Calculations on a two-dimensional structure of SnSSe (at the lattice parameters of TiSSe) with DFT-PBE (remark: doubtful) yield an electron affinity of 5.0 eV.

Calculations on a two-dimensional structure of HfSe2 (+4% equibiaxial in-plane strain) with DFT-PBE yield an electron affinity of 4.8 eV.

Calculations on a two-dimensional structure of Bi2Se2Te (+1.5% equibiaxial in-plane strain) with PBEsol+D3(BJ) yield an electron affinity of 4.8 eV.

With DFT-PBE, we obtain for a sheet of Bi2Sb4Te9 (-1% biaxial strain in its plane) an electron affinity of 4.3 eV.